First-principles data

Within r2SCAN+SOC, C15 NbCr₂ is found to have a density of states within about 0.4 eV of the Fermi energy of 1.019 states/eV per atom. Within WC, the (100) surface of Pt2SnBi in Pmmn (8.4 Å film) (remark: doubtful) is found to have a density of states within about 0.2 eV of the Fermi energy of 0.579 states/eV per atom. Within rVV10, a 2D slab of BiSb₅Se₆Te₃ in Cm (N = 2 layers) is found to have an electron affinity χ of 5.05 eV. Within GGA-PBEsol, AlB4N4P in Cm (remark: doubtful) is found to have a CBM effective mass of 0.35 m0. W substituting for Ge in GeS2 in P42/nmc (1 in 8) was studied in HSE06+D3(BJ) (remark: doubtful: it includes the strain energy of another functional's geometry), where its substitution energy equals 1.17 eV. Within PET-MAD-S 1.6 (machine-learned potential), TaPt₄ in I4/m is found to have a bulk modulus B of 211 GPa. Within GGA-PBEsol, a neutral missing barium atom (Va_{Ba}) in BaVO₂H in P4/mmm (periodic cell with 30 atoms) is found to have a density of states within about 0.4 eV of the Fermi energy of 0.382 states/eV per atom, an electron spin polarization in an energy window around EF of 61.64 %, a total spin moment per cell of 9.668 Bohr magnetons and a max. atomic spin moment ms of 1.297 Bohr magnetons. Neutral selenium on the silicon site (Se_{Si}) (next to 2 Se and 2 Si) in a sheet of Si₂Se (supercell size: 24 atoms, chemical potential limit: Se-rich) was studied in r²SCAN, where its ΔEf equals 1.76 eV.